Simulation summary

[PBEsol in Quantum ESPRESSO on r²SCAN+rVV10 geometries] a shorted capacitor of polar (Pca21) HfO2 (001) between VO2-ended SrVO3(001) electrodes, 8 cation planes thick, cubic perovskite SrVO3 strained to fit the film, abrupt single-domain model, polarization counted from cubic fluorite (remark: not checked against measurements; the electrode is strained by up to 7.2%; an electrode reconstructed; sensitive to spin): through-thickness electric field in the film (positive along P, negative against it) = 4.8 MV/cm
[PBEsol on r²SCAN+rVV10 geometries] MFM capacitor of tetragonal (P4mm) PbZr0.5Ti0.5O3 (001) with its Ni-terminated NiAl(001) top and bottom electrodes shorted, 16 cation planes thick, ending in (Zr,Ti)O2 below and PbO above, ordered alloy, CsCl-type NiAl strained to fit the film, abrupt single-domain model, polarized away from the top interface (remark: not checked against measurements; carriers spilled into the film in r2SCAN+rVV10, so barriers and fields reflect a pinned band edge, not the interface): through-thickness electric field in the film (positive along P, negative against it) = -5.2 MV/cm
[r²SCAN+rVV10] a shorted capacitor of polar (Pca21) Hf0.5Zr0.5O2 (111) between Pt(111) electrodes, 6 cation planes thick, ordered alloy, fcc Pt strained to fit the film, abrupt single-domain model, polarization counted from cubic fluorite, with 1/2 O removed and 1/2 N added for each outermost cation at its top interface, polarized away from the top interface (remark: not checked against measurements): through-thickness electric field in the film (positive along P, negative against it) = 1.7 MV/cm